First-principles data

r²SCAN+D4 predicts that Sb14Te3(0001) surface (space group P-3m1) has a specific surface energy of 0.14 J m⁻². optB86b-vdW predicts that Na2MgSbBr (space group P-3m1) has a total magnetic moment per atom of 0.00 Bohr magnetons per atom. DFT-PBEsol predicts that NaCu4Cd7 (space group P4/mbm) has a volume of 18.1 Å³ per atom. DFT-r2SCAN predicts that the (001) surface of KNbO3 (space group P4mm) has a specific surface energy of 0.68 J m⁻². r²SCAN+U predicts that MgV2O4 (space group I41/a) has a heat of formation of -2.70 eV/atom. DFT-r2SCAN gives Ta3CuC2 (space group P63/mmc) a total magnetic moment per atom of 0.00 Bohr magnetons per atom. DFT-HSE06 predicts that SmTa3O9 (space group Pmc21) (remark: 4f levels left out) has a theoretical band-gap energy (incl. SOC) of 4.28 eV. DFT-HSE06 gives CaLa23V7BO48 (space group Pm) a density of 5.76 g/cc and an energy relative to competing phases of 66 meV atom⁻¹. DFT-r2SCAN predicts that LiCrSiO4(010) surface (space group Pnma) (remark: may be polar) has a specific surface energy of 1.44 J m⁻². DFT-r2SCAN predicts that Th3Pt3Sb4 (space group I-43d) has a volume of 24.5 Å³ per atom. the study of doping limits (r²SCAN+rVV10, against HSE06's band edges) predicts that GaAlSeS (space group R3m) has a VBM-referenced Fermi energy at the hole-doping limit of -0.19 eV, an n-type doping limit below the conduction band minimum of -0.09 eV and a max(n-type doping limit below CBM, p-type doping limit above VBM) of -0.09 eV. DFT-r2SCAN predicts that Zn3Ge5Re4O6N10(20-1) surface (space group Cm) (remark: may be polar) has a specific surface energy of 1.76 J m⁻². DFT-r2SCAN gives Ba3Ga2O6 (space group I4/mmm) a density of 6.33 g/cc, an energy relative to competing phases of 80 meV atom⁻¹ and a cohesive energy of 5.16 eV/atom. DFT-HSE06 gives Ca9Y2O12 (space group Cmcm) a heat of formation of -3.13 eV/atom. DFT-r2SCAN gives Hf5Zr4Pt18 (space group F-43m) a density of 17.38 g/cc, an energy relative to competing phases of 125 meV atom⁻¹, a cohesive energy of 6.86 eV/atom and an electronic density of states at the Fermi level N(EF) of 0.78 per eV per atom. DFT-r2SCAN gives the point defect H_i in LaPdZn (space group Pnma) an E_bind (single H interstitial) of 0.24 eV, a relaxation volume of one H interstitial of 3.1 Å3 and a change in total magnetization of the cell upon insertion of one H atom of 0.00 Bohr magnetons. optB86b-vdW gives Tl2SrTe2 (space group R-3m) a volume of 36.4 Å³ per atom. DFT-r2SCAN predicts that NaLi2TaO4 (space group C2/c) has a volume of 10.4 Å³ per atom. DFT-r2SCAN predicts that MgPt4Ga (space group I4/mmm) has a volume of 15.1 Å³ per atom. DFT-r2SCAN gives ScTi2Ni4Pd5 (space group P4/mmm) a rigidity modulus of 85 GPa and a modulus of elasticity of 222 GPa. the study of adsorption in HSE06 (starting from r²SCAN+rVV10's structures) gives PdPt2Sn3S3(010) surface (space group Pca21) (slab: large) an adsorption energy E_ads of CO calculated with the HSE06 hybrid functional of -0.64 eV. DFT-r2SCAN predicts that Li4TiO4(110) surface (space group Cmcm) has a specific surface energy of 0.57 J m⁻². DFT-r2SCAN predicts that TiSi2O6 (space group P43212) has a volume of 16.9 Å³ per atom. DFT-r2SCAN predicts that Fe6GeTe3 (space group P63/m) has a density of 7.09 g/cc, an energy relative to competing phases of 129 meV atom⁻¹, a cohesive energy of 3.85 eV/atom and an electronic density of states at the Fermi level N(EF) of 0.41 per eV per atom.